We ran PBEsol+SOC on monoclinic Ni2MgCl6 [C2/m] and found that its largest on-site spin moment is 1.427 Bohr magnetons and its maximum absolute local orbital moment is 0.128 Bohr magnetons. When tetragonal MnCs2Cl5Br [I4mm] (parallel spin configuration) is calculated with HSE06, the largest on-site spin moment is 3.289 Bohr magnetons. When trigonal CrCsSO6 [P312] (parallel spin configuration) is calculated with HSE06, the largest on-site spin moment is 1.216 Bohr magnetons. When cubic BiRuBa2O6 [Fm-3m] is calculated with PBEsol (remark: not the ground state), the largest on-site spin moment is 1.958 Bohr magnetons. We ran HSE06 on orthorhombic BiIn2IrO8 [Cmmm] and found that its largest on-site spin moment is 1.216 Bohr magnetons. We ran HSE06 on tetragonal UYO4 [P4/mmm] ((001)-plane biaxial strain: +2.4%) and found that its largest on-site spin moment is 1.008 Bohr magnetons. We ran r2SCAN on tetragonal BeMnSe2 [I-42d] (remark: not the ground state) and found that its largest on-site spin moment is 4.425 Bohr magnetons. We ran HSE06 on rhombohedral CuSiO3 [R-3] and found that its largest on-site spin moment is 0.802 Bohr magnetons.